* ScAl7N8 (Cm), Pd on Al's site, an ordered alloy, on the 2a site with 4 N neighbours at a mean 1.91 Å: r²SCAN distance from the Pd atom to its nearest neighbour, N (charge -3) 2.23 Å, displacement of the Pd atom from the lattice site (charge -3) 0.42 Å